Crystal	Case	Method	Remark	Result
amorphous SiBCN with 8 at.% H (Si$_{28}$B$_{24}$N$_{54}$C$_8$H$_{10}$ model)	reaction Si-C + NH3 → Si-NH2 + H-C of one molecule with one Si-C bond, scission of a representative 1.82 Å bond, with 3 N and 1 C around the attacked silicon and 2 B and 2 Si around the leaving carbon, whose other bonds lie 104°, 111° and 119° from it	rev-vdW-DF2 on r²SCAN+rVV10 geometries	the same calculation in r2SCAN+rVV10 missed its lab check on reaction energies; the glass is a bond-switching model; other bonds change too; this glass's gap and easiest reactions may be those of defects	energy of the product minus that of the free molecule plus the empty glass 6.45 eV
amorphous Ga-Zn oxide (Ga:Zn = 1:2)	Ga atom (neighbours O at 1.81, 1.86, 1.88 and 1.91 Å; nearest metal Zn at 2.84 Å; 4.48 Å from the defect) at an O vacancy (charge +1; the missing O was bonded to 2 Ga and 1 Zn; nearest metals Ga at 1.7 Å, Zn at 1.9 Å, Zn at 2.5 Å, Ga at 3.2 Å and Zn at 3.6 Å)	LAK on r²SCAN geometries	not checked against measurements; a learned potential made the glass; the isotropic part lacks core polarization; this form is never the stable one in HSE06	⁶⁹Ga isotropic hyperfine coupling constant 36.7 MHz; ⁶⁹Ga hyperfine tensor principal component with the smallest absolute value 34.9 MHz; gallium-69 principal hyperfine parameter A of intermediate magnitude 35.3 MHz; principal ⁶⁹Ga hyperfine coupling constant of largest magnitude 40.0 MHz
neutral H atom interacting with a neutral As atom in vacuum	lowest potential curve found, separated-atom asymptote set to zero	scalar-relativistic PBE0	not checked against measurements	E$_{int}$ at R = 0.05 Å 6443.1 eV; E$_{int}$ at R = 0.07 Å 4043.2 eV; E$_{int}$ at R = 0.1 Å 2376.3 eV; E$_{int}$ at R = 0.125 Å 1662.7 eV; E$_{int}$ at R = 0.15 Å 1215.4 eV; E$_{int}$ at R = 0.2 Å 699.6 eV
orthorhombic Pca2₁ Hf$_{0.5}$Zr$_{0.5}$O$_2$	biaxially strained (-2%) (001) film, one Hf$_{16}$Zr$_{16}$O$_{64}$ special quasi-random supercell, monodomain state, direction 1 the long axis and direction 3 the polar axis, with P measured from fluorite	r²SCAN+rVV10	not checked against measurements	stiffness tensor element c$_{11}$ 468 GPa; stiffness tensor element c$_{22}$ 412 GPa; stiffness tensor element c$_{33}$ 423 GPa; stiffness tensor element c$_{23}$ 152 GPa; stiffness tensor element c$_{13}$ 144 GPa; stiffness tensor element c$_{12}$ 205 GPa
an adlayer of atomic I on Si-terminated IrSi(011) (axes b < a < c)	1.57 nm² cell	r²SCAN+rVV10//rev-vdW-DF2	not checked against measurements	ΔE$_f$ per adsorbate at 0.6 nm^-2 vs. I2(g), mean -1.62 eV; ΔE$_f$ per adsorbate at 2.5 nm^-2 vs. I2(g), mean -1.61 eV; ΔE$_f$ per adsorbate at 3.8 nm^-2 vs. I2(g), mean -1.61 eV; ΔE$_f$ per adsorbate at 5.1 nm^-2 vs. I2(g), mean -1.61 eV; ΔE$_f$ per adsorbate at 6.4 nm^-2 vs. I2(g), mean -1.51 eV; ΔE$_f$ per adsorbate at 7.6 nm^-2 vs. I2(g), mean -1.44 eV
NiCl$_2$(10$\bar{1}$4) facet	reaction Ni(tfac)* + Cl* → Ni vacancy + NiCl(tfac)(g) (tfac = trifluoroacetylacetonate) at a top Ni atom (originally bonded to 5 Cl), cell area 1.44 nm²	RPBE//r²SCAN+rVV10	not checked against measurements	desorption energy of the etching product 0.55 eV
CH$_3$CHC(O)CHCHCHCH* → CH$_3$CHC(O)CHCHCHC* + H* on Ir(111)	-	harmonic transition-state theory on r²SCAN+rVV10//rev-vdW-DF2	the same calculation in rev-vdW-DF2 missed its lab check on barriers	log10 of the forward rate constant in s⁻¹ at 200 °C 9.0; log10 of the forward rate constant in s⁻¹ at 300 °C 9.7; log10 of the forward rate constant in s⁻¹ at 400 °C 10.3; log10 of the backward rate constant in site⁻¹ s⁻¹ at 300 °C and unit coverages 7.7
Si–O bond-breaking reaction of the SiO$_2$ model cluster Si(OSiH$_3$)$_3$-OH with HO$_2$⁻ (O–O bond retained) in water	microsolvated by 3 extra waters, 1 mol/L etchant, associative route	PBE0-D3(BJ)/SMD//B3LYP-D4	this method missed its lab check; the change with temperature is unreliable	log10(k$_{Eyring}$/s⁻¹) per bond at 80 °C with 1 mol/L etchant 0.9